First-principles data

compound & space group & system & theory & remark & ¹⁷O A-tensor eigenvalue of smallest magnitude [MHz] & ¹⁷O A-tensor eigenvalue of intermediate magnitude [MHz] & principal component of A(¹⁷O) with the largest absolute value [MHz] & core-polarization contribution to the ¹⁷O isotropic hyperfine coupling constant [MHz] \\
\hline
monoclinic ZrO2 & P21/c & Mo on Zr's site, charge 0, spin 1, about C1 symmetry, nucleus: O with 1 Mo at 2.05 Å and 2 Zr at 2.06 to 2.13 Å, 2.05 Å from the atom with the most spin & HSE06 hybrid DFT & - & 2.13 & -4.32 & 7.23 & 2.63 \\
baddeleyite-type HfO$_2$ & - & Y$_{Hf}$-Cu$_{i}$ complex, charge +1, spin 1/2, about C1 symmetry, nucleus: O with 1 Cu at 1.92 Å and 3 Hf at 2.14 to 2.21 Å, 1.92 Å from the atom with the most spin & HSE06 hybrid DFT & - & -23.9 & -24.2 & -73.3 & 13.0 \\
alpha-Al$_2$O$_3$ & - & Hg$_{Al}$ defect, charge +2, spin 1/2, about C1 symmetry, nucleus: O with 4 Al at 1.86 to 1.98 Å, 2.53 Å from the atom with the most spin & HSE06 hybrid DFT & - & 0.53 & 0.55 & -22.9 & 6.42 \\
MgO & Fm-3m & F on O's site next to a vacancy of Mg, charge +2, spin 3/2, about C2v symmetry, nucleus: O with 6 Mg at 2.08 to 2.14 Å, 5.12 Å from the atom with the most spin, mean of 2 alike & HSE06 hybrid DFT & HSE06, which gave the structure, may spread the hole too far & 1.07 & 1.11 & -4.21 & 1.41 \\